DFT results

## BeBrCl (Ima2), +2% uniaxial strain along [001]
HSE06@PBE results
theoretical min. direct gap: 7.029 eV

## InGaAlP3 (P3m1)
PBE0 results
theoretical min. direct gap: 2.362 eV